At the DFT-PBE level, the In₃P₂Sb(112̄0) surface (space group P3m1) (thickness t = 8.6 Å) shows an ionization energy of 4.92 eV.

According to PBE+D3(BJ), an ultrathin sheet of ordered GaTe₀.₅Se₀.₅ has an electron affinity of 3.82 eV.

At the DFT (LDA) level, SnSi₇Ge₇C (space group R3m) shows a bulk modulus of 86 GPa.

At the DFT-PBE level, the (001) surface of fcc Ir (space group Fm-3m) (11.5 Å film) (remark: doubtful: it includes the strain energy of another functional's geometry) shows a surface energy of 2.89 J/m².

At the optB88-vdW level, RuAl₂ (space group Fm3̄m) shows a density of states within about 0.2 eV of the Fermi level of 0.396 states/eV per atom and a mean Fermi velocity of 7.885 10⁵ m/s.

At the PET-OMat-S (machine-learned potential) level, SnSi₅C₆ (space group P3m1) shows a bulk modulus of 184 GPa.

According to MACE-MPA-0 (machine-learned potential), the Al₄Cu₂Ni(112̄0) surface (space group R3m) (thickness t = 4.1 Å) has a surface energy of 1.19 J/m².

According to DFT-HSE06, v_P[0] (next to 3 Ag and 6 Ca) in Ag₃Ca₃AsP₂ (space group P3) (supercell of 27 atoms) (remark: doubtful: the step to a band edge, which was taken from another method's bands, may not hold here) has a computed widest gap near the Fermi level of 0.298 eV and a computed gap between filled and empty levels of 0.298 eV.

At the DFT-PBEsol level, cementite-type Pd₃P shows a density of states within about 0.4 eV of the Fermi level of 0.382 states/eV per atom.

According to DFT-PBE, the (100) surface of Au3Bi (space group Pmmn) (4.6 Å film) (remark: doubtful) has a density of states within about 0.2 eV of the Fermi level of 0.310 states/eV per atom.

According to PET-MAD-S 1.6 (machine-learned potential), the (111) surface of Ni3Si (space group Pm-3m) (10.1 Å film) has a surface energy of 2.14 J/m².

According to MACE-MPA-0 (machine-learned potential), InGaScAlO6 (space group Cm) has a highest zone-centre vibration of the computed cell of 744.6 cm⁻¹.